Computed values

hexagonal MoMnCo6 [P-6m2] by DFT-HSE06 => calculated band gap 0.00 eV
tetragonal Cs2MnCl4 [I4/mmm] by DFT-HSE06 (remark: not the ground state) => calculated band gap 4.48 eV